First-principles data

PtCo₄Fe₃ (I4/mmm), neutral vacancy on the cobalt sublattice (V_Co), supercell of 32 atoms / DFT-PBEsol / largest shift of a host atom 0.156 Å